DFT results

* C (Fd-3m), F on C's site, charge +1, no free-carrier scattering, 1e20 defects/cm³: HSE06 (partly with r2SCAN force constants) + T-matrix and Boltzmann transport (remark: the same calculation in r2SCAN missed its lab check on dopants that give free carriers; from a small supercell, whose images affect the defect strongly) kL (T = 200 K) 1250 W/m-K, kL (T = 400 K) 552 W/m-K, kL (T = 600 K) 468 W/m-K
* 3C-SiC (F-43m), S on C's site, charge +2, no free-carrier scattering, 1e20 defects/cm³: HSE06 (partly with r2SCAN force constants) + T-matrix and Boltzmann transport (remark: the same calculation in r2SCAN missed its lab check on dopants that give free carriers; the defect's scattering is probably a little low; may not be converged in the phonon mesh) kL (T = 200 K) 534 W/m-K, kL (T = 400 K) 243 W/m-K, kL (T = 600 K) 163 W/m-K
* wurtzite AlN (P63mc), interstitial Mo, neutral, 1e20 defects/cm³, averaged over directions: PBEsol (partly with r2SCAN force constants) + T-matrix and Boltzmann transport (remark: the same calculation in r2SCAN missed its lab check; from a small supercell, whose images affect the defect strongly) kL (T = 200 K) 151 W/m-K, kL (T = 400 K) 90.8 W/m-K, kL (T = 600 K) 67.7 W/m-K
* alpha-alumina, interstitial Cu (Cu_i), defects of charge +1 at 1×10²⁰ cm⁻³, no scattering by free electrons or holes, mean over crystal directions: r2SCAN + T-matrix and Boltzmann transport (remark: this method missed its lab check on dopants that give free carriers; the defect's scattering is probably a little low; rough, as an atom is too loosely held to be harmonic) kL (T = 200 K) 49.0 W/m-K, kL (T = 400 K) 22.2 W/m-K, kL (T = 600 K) 15.1 W/m-K